Calculated properties

According to r2SCAN+U, double perovskite Sr₂MnUO₆ has a 1D u_rms(Sr) at 0 K of 0.042 Å, a 1D u_rms(Mn) at 0 K of 0.042 Å, a 1D u_rms(U) at 0 K of 0.026 Å and a 1D u_rms(O) at 0 K of 0.062 Å.
According to DFT (r2SCAN), monoclinic Ca₂Hf₃S₈ (C2/m) has a 1D u_rms(Ca) at 0 K of 0.054 Å, a 1D u_rms(Hf) at 0 K of 0.035 Å and a 1D u_rms(S) at 0 K of 0.052 Å.
At the DFT (r2SCAN) level, tetragonal Sr₂SiO₃Cl₂ (I4/m) shows a 1D u_rms(Sr) at 0 K of 0.043 Å, a 1D u_rms(Si) at 0 K of 0.041 Å, a 1D u_rms(O) at 0 K of 0.058 Å and a 1D u_rms(Cl) at 0 K of 0.065 Å.
According to r2SCAN+rVV10, monoclinic ZrS₃ (P2₁/m) has a 1D u_rms(Zr) at 0 K of 0.036 Å and a 1D u_rms(S) at 0 K of 0.052 Å.
At the DFT (r2SCAN) level, Na2PtS2 (Cmc21) shows a 1D u_rms(Na) at 0 K of 0.073 Å, a 1D u_rms(Pt) at 0 K of 0.032 Å and a 1D u_rms(S) at 0 K of 0.052 Å.
At the DFT (r2SCAN) level, cubic TiFeAl₂ (F4̄3m) shows a 1D u_rms(Ti) at 0 K of 0.042 Å, a 1D u_rms(Fe) at 0 K of 0.043 Å and a 1D u_rms(Al) at 0 K of 0.050 Å.
According to DFT (r2SCAN), orthorhombic SrUO₄ (Pbcm) has a 1D u_rms(Sr) at 0 K of 0.043 Å, a 1D u_rms(U) at 0 K of 0.026 Å and a 1D u_rms(O) at 0 K of 0.064 Å.
According to DFT (r2SCAN), hexagonal CmCl₃ (P6₃/m) has an rms vibrational amplitude of curium atoms along a single axis at 0 K of 0.033 Å and a 1D u_rms(Cl) at 0 K of 0.055 Å.
At the r2SCAN+U level, orthorhombic MgVF₄ (Cmmm) shows a 1D u_rms(Mg) at 0 K of 0.050 Å, a 1D u_rms(V) at 0 K of 0.041 Å and a 1D u_rms(F) at 0 K of 0.061 Å.
At the r2SCAN+rVV10 level, orthorhombic Cs₃Fe₂S₄ (Pnma) shows a 1D u_rms(Cs) at 0 K of 0.050 Å, a 1D u_rms(Fe) at 0 K of 0.047 Å and a 1D u_rms(S) at 0 K of 0.058 Å.
At the r2SCAN+rVV10 level, monoclinic Ba₅SnTe₆ (C2/m) shows a 1D u_rms(Ba) at 0 K of 0.042 Å, a 1D u_rms(Sn) at 0 K of 0.055 Å and a 1D u_rms(Te) at 0 K of 0.044 Å.
At the DFT (r2SCAN) level, TlPdF3 (Pm-3m) shows a 1D u_rms(Tl) at 0 K of 0.048 Å, a 1D u_rms(Pd) at 0 K of 0.035 Å and a 1D u_rms(F) at 0 K of 0.079 Å.
According to DFT (r2SCAN), ZnBeSe2 (Pmn21) has a 1D u_rms(Zn) at 0 K of 0.047 Å, a 1D u_rms(Be) at 0 K of 0.070 Å and a 1D u_rms(Se) at 0 K of 0.040 Å.
According to DFT (r2SCAN), monoclinic Sc₂S₃ (C2/m) has a 1D u_rms(Sc) at 0 K of 0.047 Å and a 1D u_rms(S) at 0 K of 0.050 Å.
At the DFT (r2SCAN) level, orthorhombic Mg₂CdS₃ (Fdd2) shows a 1D u_rms(Mg) at 0 K of 0.060 Å, a 1D u_rms(Cd) at 0 K of 0.046 Å and a 1D u_rms(S) at 0 K of 0.054 Å.
At the r2SCAN+rVV10 level, monoclinic Mn₂PtS₆ (C2/m) shows a 1D u_rms(Mn) at 0 K of 0.042 Å, a 1D u_rms(Pt) at 0 K of 0.029 Å and a 1D u_rms(S) at 0 K of 0.048 Å.
According to r2SCAN+U, monoclinic Lu₂NiMnO₆ (P2₁/c) has a 1D u_rms(Lu) at 0 K of 0.030 Å, a 1D u_rms(Ni) at 0 K of 0.037 Å, a 1D u_rms(Mn) at 0 K of 0.033 Å and a 1D u_rms(O) at 0 K of 0.053 Å.
At the DFT (r2SCAN) level, orthorhombic Sr₂Al₆O₁₁ (Pnnm) shows a 1D u_rms(Sr) at 0 K of 0.043 Å, a 1D u_rms(Al) at 0 K of 0.042 Å and a 1D u_rms(O) at 0 K of 0.055 Å.
At the r2SCAN+U level, monoclinic Na₃CrF₆ (P2₁/c) shows a 1D u_rms(Na) at 0 K of 0.067 Å, a 1D u_rms(Cr) at 0 K of 0.040 Å and a 1D u_rms(F) at 0 K of 0.067 Å.
According to DFT (r2SCAN), cubic Ti₃Sb has a 1D u_rms(Ti) at 0 K of 0.044 Å and a 1D u_rms(Sb) at 0 K of 0.035 Å.
At the r2SCAN+U level, BaYCuCoO5 (P4mm) shows a 1D u_rms(Ba) at 0 K of 0.037 Å, a 1D u_rms(Y) at 0 K of 0.036 Å, a 1D u_rms(Cu) at 0 K of 0.039 Å, a 1D u_rms(Co) at 0 K of 0.037 Å and a 1D u_rms(O) at 0 K of 0.058 Å.
At the DFT (r2SCAN) level, tetragonal UFe₄Al₈ (I4/mmm) shows a 1D u_rms(U) at 0 K of 0.028 Å, a 1D u_rms(Fe) at 0 K of 0.039 Å and a 1D u_rms(Al) at 0 K of 0.050 Å.
According to DFT (r2SCAN), cubic Be₄TeO₇ (F4̄3m) has a 1D u_rms(Be) at 0 K of 0.056 Å, a 1D u_rms(Te) at 0 K of 0.026 Å and a 1D u_rms(O) at 0 K of 0.050 Å.
At the DFT (r2SCAN) level, tetragonal ordered Mg₀.₂Cd₀.₈O (I4/m) shows a 1D u_rms(Mg) at 0 K of 0.056 Å, a 1D u_rms(Cd) at 0 K of 0.036 Å and a 1D u_rms(O) at 0 K of 0.060 Å.
According to DFT (r2SCAN), double perovskite Sr₂ZnWO₆ (P2₁/c) has a 1D u_rms(Sr) at 0 K of 0.042 Å, a 1D u_rms(Zn) at 0 K of 0.041 Å, a 1D u_rms(W) at 0 K of 0.027 Å and a 1D u_rms(O) at 0 K of 0.060 Å.
At the DFT (r2SCAN) level, LiSrAlF6 (P-31c) shows a 1D u_rms(Li) at 0 K of 0.086 Å, a 1D u_rms(Sr) at 0 K of 0.043 Å, a 1D u_rms(Al) at 0 K of 0.047 Å and a 1D u_rms(F) at 0 K of 0.066 Å.
At the DFT (r2SCAN) level, hexagonal La₄MnOS₆ (P6₃mc) shows a 1D u_rms(La) at 0 K of 0.040 Å, a 1D u_rms(Mn) at 0 K of 0.054 Å, a 1D u_rms(O) at 0 K of 0.058 Å and a 1D u_rms(S) at 0 K of 0.055 Å.
At the DFT (r2SCAN) level, orthorhombic Nd₄O₄Se₃ (Amm2) shows a 1D u_rms(Nd) at 0 K of 0.033 Å, a 1D u_rms(O) at 0 K of 0.055 Å and a 1D u_rms(Se) at 0 K of 0.045 Å.
At the r2SCAN+rVV10 level, cubic SrCaAuAs (F4̄3m) shows a 1D u_rms(Sr) at 0 K of 0.044 Å, a 1D u_rms(Ca) at 0 K of 0.056 Å, a 1D u_rms(Au) at 0 K of 0.044 Å and a 1D u_rms(As) at 0 K of 0.047 Å.
At the r2SCAN+rVV10 level, monoclinic Pb3(PO4)2 (C2/c) shows a 1D u_rms(Pb) at 0 K of 0.039 Å, a 1D u_rms(P) at 0 K of 0.043 Å and a 1D u_rms(O) at 0 K of 0.065 Å.
At the r2SCAN+rVV10 level, LuOBr (P4/nmm) shows a 1D u_rms(Lu) at 0 K of 0.031 Å, a 1D u_rms(O) at 0 K of 0.051 Å and a 1D u_rms(Br) at 0 K of 0.048 Å.
According to DFT (r2SCAN), trigonal MnCoGe (P3m1) has a 1D u_rms(Mn) at 0 K of 0.043 Å, a 1D u_rms(Co) at 0 K of 0.044 Å and a 1D u_rms(Ge) at 0 K of 0.041 Å.